According to r²SCAN+rVV10, the reaction PH2* → PH* + H* (decomposition of an adsorbed fragment; the group's H moves to a surface C atom that is two bonds from its site) at two neighbouring atoms of a step's edge (C-PH2 and bare C) on otherwise hydrogen-covered (0001) face of 4H-SiC with bilayer steps (surface supercell of 2.62 nm²) (remark: this method missed its lab check on barriers) has an activation barrier from the start of the path of 0.56 eV and a backward reaction barrier of 1.56 eV. According to HSE06-D3(BJ)//r²SCAN+rVV10, the reaction Ge2H6(g) → GeH3* + GeH3* (dissociative adsorption; GeH3 goes to the Ga atom and GeH3 to the Si atom) at the two atoms of one dimer (bare Si and bare Ga) on hydrogen-passivated (2×1) reconstruction of the silicon (001) surface, outside the reaction site (surface supercell of 2.36 nm²) (remark: r2SCAN+rVV10 missed its lab check on barriers) has a barrier height referenced to the adsorbed state of 0.74 eV, a transition-state energy relative to the separated reactants of 0.00 eV, a backward reaction barrier of 1.22 eV and an E_a,overall (largest energy increase from any state to a later one) of 0.74 eV. At the rev-vdW-DF2//r²SCAN+rVV10 level, the reaction Ru(EtCp)2 → C14H17Ru* + H* (dissociative adsorption) on Ir(111), with a quarter layer of O in fcc hollows (2×2) (1.02 nm² cell) (remark: r2SCAN+rVV10 missed its lab check on barriers; a higher saddle may lie on the way) shows a barrier height referenced to the adsorbed state of 1.02 eV, a transition-state energy relative to the separated reactants of -0.37 eV, a backward reaction barrier of 0.27 eV and an E_a,overall (largest energy increase from any state to a later one) of 1.02 eV. According to HSE06-D3(BJ)//r²SCAN+rVV10 with a ωB97M-V cluster correction, the etch step (*Ge)2SiF2 → the surface without it + SiF2(g) (SiF2 leaving; once the site has reacted with 1 F2; Ge in place of three of the site's Si neighbours) on Si(100)-(2×1) slab fully F-capped at the dimers, one F per dimer atom (cell area 1.18 nm²) (remark: r2SCAN+rVV10 missed its lab check on barriers; a lower path may exist; no saddle was found) has an E_act of 2.84 eV and an overall barrier including desorption (largest rise from any state to a later one) of 2.84 eV. At the r²SCAN+rVV10 level, the reaction O-AlMe(OiPr)* + H2O + H2O → O-Al(OH)(OiPr)* + CH4 + H2O (co-reactant's ligand exchange; following O-H* + AlMe2(OiPr) → O-AlMe(OiPr)* + CH4; the grafted Al is bonded to one O and one OH of the surface) on silanol-terminated SiO₂(101) in the α-cristobalite structure, α_OH = 4.9 OH/nm² (single silanols only) (surface supercell of 1.63 nm²) (remark: this method missed its lab check on barriers) shows a barrier height referenced to the adsorbed state of 1.11 eV, a transition-state energy relative to the separated reactants of -0.55 eV and an E_a,rev (from adsorbed products) of 1.62 eV. At the rev-vdW-DF2//r²SCAN+rVV10 level, the reaction O-H* + HfCp(NMe2)3 → O-Hf(NMe2)3* + CpH (first ligand exchange) on monoclinic HfO₂(1̄11) ALD starting surface with 2.3 terminal hydroxyls and 2.3 bridging hydroxyls (OH) per nm² (surface supercell of 1.31 nm²) (remark: r2SCAN+rVV10 missed its lab check on barriers; a higher saddle may lie on the way; a lower path may exist) shows a barrier height referenced to the adsorbed state of 0.61 eV, a transition-state energy relative to the separated reactants of -0.19 eV, an E_a,rev (from adsorbed products) of 2.44 eV and an overall energy barrier including desorption (largest rise from any state to a later one) of 0.61 eV. At the HSE06-D3(BJ)//r²SCAN+rVV10 level, the reaction N-H* + HfCp(NMe2)3 → N-Hf(C5H5)(NMe2)2* + HNMe2 (first ligand exchange) on β-Si₃N₄(0001) surface with 6.0 NH₂/nm² and 6.0 NH/nm² (surface supercell of 1.50 nm²) (remark: r2SCAN+rVV10 missed its lab check on barriers) shows a barrier height referenced to the adsorbed state of 1.16 eV, a transition-state energy relative to the separated reactants of 0.23 eV and an E_a,rev (from adsorbed products) of 0.30 eV. According to optB88-vdW//r²SCAN+rVV10, the reaction BuSH → SBu* + H* (by S-H scission, opening one of the surface's Si-Ge bonds; BuSH = butanethiol) on Si0.5Ge0.5(100), with OH on each dimer's Si and H on its Ge, on alternate sides of the row (supercell area of 1.22 nm²) (remark: r2SCAN+rVV10 missed its lab check on barriers; one random arrangement of the alloy) has a surface reaction barrier starting from the adsorbed state of 1.14 eV and a transition-state energy relative to the separated reactants of 0.37 eV. At the rev-vdW-DF2 on r²SCAN+rVV10 geometries level, the reaction Si-O + HCl → Si-Cl + H-O of one molecule with one Si-O bond in organosilicate glass (SiCOH) with two methyl groups to three Si (modelled as Si27C18O45H54) (at the bond with the lowest transition state found) (remark: barely checked against measurements; the glass is a bond-switching model; probably about 0.2 eV too low, to judge by coupled cluster on molecules) shows a barrier to reaction from the molecule's energetically most favourable state beside the bond of 0.89 eV. At the r²SCAN+rVV10 level, the reaction N-H* + butanal → N-(butanal·H)* on AlN(0001) with θ(NH₂) = 0.75 and θ(NH₃) = 0.25 per top-layer Al atom (supercell area of 1.00 nm²) (remark: this method missed its lab check on barriers; a lower, reacted state exists; the polar slab has an unscreened field) shows a surface reaction barrier starting from the adsorbed state of 0.65 eV. At the RPBE//r²SCAN+rVV10 level, the etch step *Al + *Br → AlBr(g) (the Al is an adatom, and takes Br from the terrace) on RuAl(110) with 1.0 Br per nm² on its terrace (cell area 1.00 nm²) (remark: not checked against measurements; its electronic state is in doubt; r2SCAN+rVV10's magnetism here may be an artefact) shows an E_act of 0.34 eV, a reverse activation barrier relative to the adsorbed products of 0.71 eV and an overall barrier including desorption (largest rise from any state to a later one) of 2.60 eV. According to optB88-vdW//r²SCAN+rVV10, the reaction CHO2* + H2 → HCOOH + H* at a full inhibitor layer of HCOOH (bound by HCOOH → CHO2* + ½ H2; 6.7 per nm²) on Cu (111), bare (supercell area of 1.48 nm²) (remark: r2SCAN+rVV10 missed its lab check on layers' densities and losses) has a surface reaction barrier starting from the adsorbed state of 0.63 eV, a transition-state energy relative to the separated reactants of 0.51 eV, a reaction energy to the adsorbed products, relative to the separated reactants of -0.49 eV, a reaction energy from the separated reactants to the separated products of 0.50 eV and a reaction energy for desorption of the gaseous product of 0.99 eV. At the HSE06-D3(BJ)//r²SCAN+rVV10 level, the reaction B2H6(g) → BH3* + BH3(g) (dissociative adsorption) at the two atoms of one dimer (bare Ge and bare Ge) on otherwise H-covered Ge(001)-2×1 under −3.0% in-plane strain (surface supercell of 2.41 nm²) (remark: r2SCAN+rVV10 missed its lab check on barriers; a lower path may exist; no saddle was found) shows a barrier height referenced to the adsorbed state of 1.47 eV and an overall energy barrier including desorption (largest rise from any state to a later one) of 1.47 eV. At the RPBE//r²SCAN+rVV10 level, the reaction Mo(MeCp)(CO)2(NO) → C8H6MoNO3* + H* (by C-H scission; Mo(MeCp)(CO)2(NO) = dicarbonyl(methylcyclopentadienyl)(nitrosyl)molybdenum) on Pt (111), bare (supercell area of 1.07 nm²) (remark: r2SCAN+rVV10 missed its lab check on barriers; its electronic state is in doubt) shows a surface reaction barrier starting from the adsorbed state of 1.13 eV and a transition-state energy relative to the separated reactants of 0.57 eV. At the RPBE//r²SCAN+rVV10 level, the etch step CH3Cl(g) → CH3 (on 1 N) + Cl (on 1 Ga) (CH3Cl breaking its C-Cl bond) on bare GaN(10-10) (0.99 nm² cell) (remark: not checked against measurements) shows an E_act (adsorbed reactants → TS) of 1.54 eV, a transition-state energy relative to the separated reactants of 1.33 eV and a ΔE‡_rev of 2.92 eV.